Simulation summary

When a substitutional vanadium impurity at the Mg site in magnesium oxide (MgO) in Fm$\bar{3}$m (net spin 1 μB at charge +2 and 2 μB at charge +1) is calculated with r2SCAN (remark: such values missed their lab check), the relaxation energy (charge +2, from the geometry of charge +1) is 1.13 eV, the Huang Rhys factor (charge +2, from the geometry of charge +1) is 15, the effective phonon energy (charge +2, along the +2/+1 configuration coordinate) is 73 meV, the relaxation energy (charge +1, from the geometry of charge +2) is 1.19 eV, the Huang Rhys factor (charge +1, from the geometry of charge +2) is 16 and the effective phonon energy (charge +1, along the +2/+1 configuration coordinate) is 68 meV.
We ran HSE06 (partly with r²SCAN force constants) + T-matrix and Boltzmann transport on a substitutional S impurity at the O site (S$_\text{O}$) in α-alumina in R$\bar{3}$c (charge +4, S relaxed off the site, like an interstitial beside a vacancy, no free-carrier scattering, 1e20 defects/cm³) (remark: the same calculation in r2SCAN missed its lab check on dopants that give free carriers; the defect's scattering is probably a little low) and found that its mean phonon-defect scattering rate (2 THz) is 5.1 ns⁻¹, its mean phonon-defect scattering rate (3 THz) is 46 ns⁻¹, its mean phonon-defect scattering rate (4 THz) is 120 ns⁻¹, its mean phonon-defect scattering rate (6 THz) is 350 ns⁻¹, its mean phonon-defect scattering rate (8 THz) is 310 ns⁻¹ and its mean phonon-defect scattering rate (12 THz) is 290 ns⁻¹.
We ran r2SCAN on (111) cleavage through a layer of substitutional Mn on Cu sites in copper (Cu) in Fm$\bar{3}$m (18.09 Mn per nm² or 1 per primitive cell of the plane, neutral cell, cut between atomic planes 2.06 Å apart) and found that its traction (at a rigid opening of 0.25 Å) is 19.4 GPa, its traction (at a rigid opening of 0.45 Å) is 23.7 GPa, its traction (at a rigid opening of 0.5 Å) is 23.8 GPa, its traction (at a rigid opening of 0.65 Å) is 23.0 GPa, its traction (at a rigid opening of 0.9 Å) is 19.5 GPa and its traction (at a rigid opening of 1.4 Å) is 11.7 GPa.
When the RuAl(110)-supported Pd_2 cluster (bare support) (lowest form found, unreacted with the surface) is calculated with PBEsol (remark: the same calculation in r2SCAN+rVV10 missed its lab check), the binding energy per atom against isolated adatoms (positive if bound) is 0.04 eV, the energy to detach one atom as an isolated adatom is 0.08 eV, the energy per atom relative to the bulk metal is 0.11 eV and the binding energy per atom against free atoms (positive if bound) is 4.34 eV.